At the PBE0 level, a neutral selenium vacancy (site 7 of 7) in Sn₄HfS₃Se₇ in P3m1, no. 156 (supercell of 45 atoms) shows a computed largest energy gap near the Fermi level of 1.567 eV and a computed energy gap between occupied and unoccupied states of 1.567 eV. According to HSE06, a neutral B vacancy in Co4B6O13 in I-43m (46-atom cell) (remark: not the ground state) has a computed largest energy gap near the Fermi level of 1.722 eV, a computed energy gap between occupied and unoccupied states of 0.363 eV, a M_tot per cell of 27 μB and a maximum atom-resolved spin moment of 2.931 μB. According to DD-r²SCANH, Sn substituting for Fe in Rb3FeO3 in C2/m (1 in 6) (remark: doubtful) has a computed largest energy gap near the Fermi level of 2.433 eV. At the r²SCAN level, a neutral carbon-on-boron antisite defect in RbBC₄N₄ in I4₁/a, no. 88 (supercell of 40 atoms) shows a computed largest energy gap near the Fermi level of 4.913 eV and a computed energy gap between occupied and unoccupied states of 0.808 eV. According to HSE06, a neutral arsenic vacancy (next to 1 Ga and 3 In) in GaInAs₂ in I4̄2m, no. 121 (supercell of 32 atoms) has a computed largest energy gap near the Fermi level of 0.306 eV and a computed energy gap between occupied and unoccupied states of 0.000 eV. In the lab, undoped Ga0.5In0.5As (alloy, F-43m) shows a band gap of 0.75 eV. At the HSE06 level, a neutral aluminum vacancy in Al₂In₃N₅ in I4̄m2, no. 119 (supercell of 50 atoms) (remark: doubtful) shows a computed largest energy gap near the Fermi level of 0.705 eV. In the lab, Al0.40In0.60N (alloy, P63mc) shows an optical gap of 2.3 eV (film, 298 K, apparent gap, high residual carrier concentration, optical transmittance). At the HSE06 level, a neutral zinc vacancy in Zn₂Cd₃Mg₃O₈ in Amm2, no. 38 (supercell of 32 atoms) (remark: doubtful: the run may have ended in a false, metastable or unconverged electronic or spin state) shows a computed largest energy gap near the Fermi level of 1.258 eV, a computed energy gap between occupied and unoccupied states of 0.000 eV and a maximum atom-resolved spin moment of 0.227 μB. According to DD-RSH-CAM, a neutral scandium vacancy in VScMg₂O₆ in R3, no. 146 (supercell of 40 atoms) has a computed largest energy gap near the Fermi level of 3.656 eV, a computed energy gap between occupied and unoccupied states of 3.656 eV, a M_tot per cell of 3 μB and a maximum atom-resolved spin moment of 0.712 μB. According to HSE06, stannite CdCu₂GeSe₄ in I4̄2m, no. 121 (remark: doubtful) has a computed largest energy gap near the Fermi level of 0.925 eV. When it is measured, the band gap is 1.29 eV (stannite, 300 K, indirect). At the vdW-DF3-opt1 level, Ta substituting for Ti in a sheet of TiPtSe4 (1 in 6) shows a computed largest energy gap near the Fermi level of 0.609 eV and a computed energy gap between occupied and unoccupied states of 0.000 eV. At the r²SCAN level, Sc₂Sr₃O₅Te in P4/mmm, no. 123 shows a computed largest energy gap near the Fermi level of 2.767 eV and a computed energy gap between occupied and unoccupied states of 2.767 eV. At the HSE06 level, a neutral selenium-on-sulfur antisite defect in Zn₄Be₂SSe₅ in P3m1, no. 156 (supercell of 48 atoms) shows a computed largest energy gap near the Fermi level of 2.908 eV and a computed energy gap between occupied and unoccupied states of 2.908 eV. At the PBEsol level, a selenium-for-sulfur substitution in SnAg₂MgS₄ in P4̄2m, no. 111 (1 in every 16 substituted) shows a computed largest energy gap near the Fermi level of 0.363 eV and a computed energy gap between occupied and unoccupied states of 0.363 eV. At the AM05 level, a lead-for-tin substitution in SnHgCu₂Se₄ in Pmn2₁, no. 31 (1 in every 4 substituted) shows a computed largest energy gap near the Fermi level of 0.403 eV. When undoped SnHgCu2Se4 (tetragonal, I-42m) is measured, the band gap is 0.17 eV. At the sX-LDA level, InBa₃S₄Cl in I4/mcm, no. 140 shows a computed largest energy gap near the Fermi level of 3.267 eV and a computed energy gap between occupied and unoccupied states of 3.267 eV. At the RS-DDH level, Ge substituting for Bi in K2AuBi in Cmcm (1 in 8) shows a computed largest energy gap near the Fermi level of 0.857 eV, a computed energy gap between occupied and unoccupied states of 0.857 eV, a M_tot per cell of 1 μB and a maximum atom-resolved spin moment of 0.203 μB.